First-principles data

Ni3Al4 [C2/m, No. 12]; EAM (force field); volume: 13.9 Å3/atom
rock-salt MgS [Fm-3m]; r2SCAN meta-GGA; calculated maximum gap around the Fermi energy: 3.445 eV; calculated occupied-unoccupied gap: 3.445 eV
NaLiTaNbO6 [C2, No. 5]; DFT (PBE); formation enthalpy: -2.56 eV per atom
Ca4IBr7 [Cm]; DFT (PBEsol); reciprocal of the direction-averaged inverse hole effective mass: 1.467 m₀; mixing energy relative to CaBr2 and CaI2 in the Pnnm structure: 4.812 meV per atom
Ti5Al2C3 [R-3m, No. 166], Nb replacing Ti (site 1 of 3), with 20% niobium; DFT (PBE); mean density of states in a window of roughly ±0.4 eV centred on EF: 0.368 states/eV per atom
YScAlInN4 [Pmm2]; DFT-LDA (remark: doubtful: it includes the strain energy of another functional's geometry); mixing energy relative to YScIn2N4 and YScAl2N4 in the Pmm2 structure: 90.60 meV per atom
phi-AgIn2 [I4/mcm, No. 140], neutral vacancy on the In sublattice, 24-site supercell; DFT (PBEsol); mean density of states in a window of roughly ±0.4 eV centred on EF: 0.420 states/eV per atom
face-centered cubic iridium, neutral monovacancy, 27-site supercell, all Δμ = 0 relative to the elemental phases; GFN1-xTB (tight binding); formation enthalpy: -0.49 eV; vs experimental value: Ir (Fm-3m): vacancy formation energy 1.97 eV
HfWFe2 [P4/mmm], (110) surface, 8.5 Å film; RPBE (remark: doubtful: it includes the strain energy of another functional's geometry); specific surface energy: 1.89 J m-2
Fe2P-type barium iodide, Se replacing I (4-fold site), with 8.33% selenium; HSE06+D3(BJ); calculated maximum gap around the Fermi energy: 1.999 eV; calculated occupied-unoccupied gap: 1.703 eV; total spin moment per cell: 1 Bohr magnetons; maximum spin magnetic moment on a single atom: 0.418 Bohr magnetons
Bi2In2As3Br3 [Cm, No. 8], 2D sheet, 1-layer; HSE06@PBE; calculated minimum direct energy gap: 1.251 eV
TiPtSe4 [P-3m1, No. 164], neutral vacancy on the Se sublattice (next to 3 Pt), 24-site supercell, all Δμ = 0 relative to the elemental phases; rev-vdW-DF2 (remark: doubtful: it includes the strain energy of another functional's geometry); formation enthalpy: 1.74 eV